formula	symmetry	system	method	remark	result
SrWON2	P1	W vacancy, site 1a at 0.64 0.62 0.11	DD-RSH-CAM	further charges may be stable	ε(2+/2−) − E_v 1.47 eV; E_c − ε(2+/2−) 0.05 eV
Ca2PtSnO6	P21/c, no. 14	F dopant on an O site (F_O), site 4e at 0.14 0.2 0.45	r²SCAN with HSE06 band edges	further charges may be stable	ZPL for capture of a valence-band hole (initial charge state 0) 1.94 eV; d_FC (hole capture, initial charge state 0) 0.88 eV; average vibrational quantum for hole capture by a center of charge 0 56 meV; lower bound on the HR factor for hole capture at charge 0 15.5; classical barrier ΔE_b for non-radiative hole capture in the 0 charge state 0.33 eV; photoluminescence peak energy for radiative recombination of a valence-band hole with the defect in charge state 0 1.07 eV
Ca3CuIrO6	C2/c	neutral Ca vacancy, site 8f at 0.19 0.42 0.38, Ca-rich	r2SCAN	-	defect formation energy (no ionic relaxation) 7.27 eV; ΔM_tot 0.0 μ_B
CaAgSbTe3	P21/m, no. 11	Dy dopant on a Ca site (Dy_Ca), in the growth that favours it most	r²SCAN+rVV10 with HSE06 band edges	-	formation energy for E_F in the middle of the band gap 0.36 eV